DFT results

## Yb3Ge5 in P-62m
DFT (r2SCAN) results
ΔEf: -0.66 eV/atom

## indium(II) telluride-I
r2SCAN+rVV10 results
ΔEf: -0.37 eV/atom
measured: formation enthalpy = -17.2 kcal/mol (298 K)

## magnesium rubidium phosphate in Pnma, No. 62
DFT (r2SCAN) results
ΔEf: -2.71 eV/atom

## NdTa₃O₉ in P2₁/m, No. 11
DFT (r2SCAN) results
ΔEf: -3.30 eV/atom

## RhAsS in Pca2₁, No. 29
DFT (r2SCAN) results
ΔEf: -0.74 eV/atom

## Mn(AsF6)2 in I-42d
r2SCAN+U results
ΔEf: -2.44 eV/atom

## Cu₂MgO₄ in I4₁/a, No. 88
DFT (r2SCAN) results
ΔEf: -1.28 eV/atom

## chalcopyrite LiInTe2 in I-42d
r2SCAN+rVV10 results
ΔEf: -0.75 eV/atom

## BaP8 in P-1
DFT (r2SCAN) results
ΔEf: -0.41 eV/atom

## RhAsSe in P2₁3, No. 198
DFT (r2SCAN) results
ΔEf: -0.66 eV/atom

## LuGaO₃ in P6₃/mmc, No. 194
DFT (r2SCAN) results
ΔEf: -2.97 eV/atom

## Y₂Se₂S in Cmcm, No. 63
DFT (r2SCAN) results
ΔEf: -2.26 eV/atom

## Ba₂VN₃ in Cmce, No. 64
DFT (r2SCAN) results
ΔEf: -1.30 eV/atom

## Y2In in P63/mmc
DFT (r2SCAN) results
ΔEf: -0.50 eV/atom

## PuPt in Cmcm, No. 63
DFT (r2SCAN) results
ΔEf: -1.06 eV/atom

## Ag₂CdGeS₄ in Pna2₁, No. 33
DFT (r2SCAN) results
ΔEf: -0.45 eV/atom

## Al₂TiCl₈ in C2/c, No. 15
r2SCAN+U+rVV10 results
ΔEf: -1.78 eV/atom

## dichromium triselenide in P3̄1c, No. 163
DFT (r2SCAN) results
ΔEf: -0.83 eV/atom
measured: Cr2Se3 (γ): formation enthalpy = -246.7 kJ/mol (298 K)

## SmTiO₃Cl in C2/m, No. 12
DFT (r2SCAN) results
ΔEf: -3.38 eV/atom

## Cs₂Hg₃I₈·H₂O in Cm, No. 8
r2SCAN+rVV10 results
ΔEf: -0.85 eV/atom

## Ca2Fe7O11 in C2/m
r2SCAN+U results
ΔEf: -1.96 eV/atom

## Mg₃ZnO₄ in R3̄m, No. 166
DFT (r2SCAN) results
ΔEf: -2.61 eV/atom

## orthorhombic dysprosium orthochromite
r2SCAN+U results
ΔEf: -3.26 eV/atom

## BaCaZnP₂ in Cmc2₁, No. 36
r2SCAN+rVV10 results
ΔEf: -1.17 eV/atom

## alpha-ruthenium tetraphosphide
DFT (r2SCAN) results
ΔEf: -0.51 eV/atom

## matlockite-type calcium hydride bromide
r2SCAN+rVV10 results
ΔEf: -1.55 eV/atom

## La₃MnAlS₇ in P6₃, No. 173
DFT (r2SCAN) results
ΔEf: -2.07 eV/atom

## Ga4BiAs3 in Amm2
r2SCAN+rVV10 results
ΔEf: -0.27 eV/atom

## Cs₂TlTaO₄ in Imm2, No. 44
DFT (r2SCAN) results
ΔEf: -2.23 eV/atom

## (NH₄)₂NaInF₆ in Fm3̄m, No. 225
DFT (r2SCAN) results
ΔEf: -1.60 eV/atom

## NaPO3NH3 in P63
DFT (r2SCAN) results
ΔEf: -1.53 eV/atom

## Ba₅Nb₂O₁₀ in Cmc2₁, No. 36
DFT (r2SCAN) results
ΔEf: -3.09 eV/atom